{"compound": "O-vacancy defect near the interface of an amorphous Al2O3 film on amorphous InGaZnO4", "system": "1.6 Å into the amorphous InGaZnO4 from interface 2, at a site bonded to 2 In + 2 Zn", "method": "TASK", "remark": "one site in one model; shallow levels aren't counted; includes a wider rearrangement of the stack; a lower structure may be missing", "stable charge state at the a-InGaZnO4 VBM [e]": 2, "stable defect charge for the Fermi level at the bottom of the conduction band of amorphous InGaZnO4 [e]": 0.00}